Calculated properties

| Formula | Space group | Functional | Lowest zone-center optical phonon frequency (negative if imaginary) [1/cm] |
|---|---|---|---|
| CoNiB | Fmmm | SevenNet-l3i5 (machine-learned potential) | 89.21 |
| CoPt3Ni2 | P4/mmm | EAM (force field) | 63.78 |
| HfZrN2 | C2/m | PBE | 116.6 |
| Hf2RuNi | P4/mmm | MACE-MPA-0 (machine-learned potential) | 68.21 |
| Zn5S2Se2Te | I-4m2 | PBE | 37.01 |
| Co2Cu | P-3m1 | MACE-MPA-0 (machine-learned potential) | 106.2 |
| Mn2RuPtP2 | Pmn2_1 | PET-OMat-S (machine-learned potential) | 64.98 |
| TiCrC2 | R-3m | SevenNet-l3i5 (machine-learned potential) | 135.9 |
| Cd4ZnTe5 | Imm2 | bond-order (force field) | 41.34 |
| MgCd2ZnTe4 | Cm | PET-OMat-S (machine-learned potential) | 31.43 |
| HfWC | P3m1 | PBEsol | 118.6 |
| ZrSiC2 | R3m | PBEsol | 128.6 |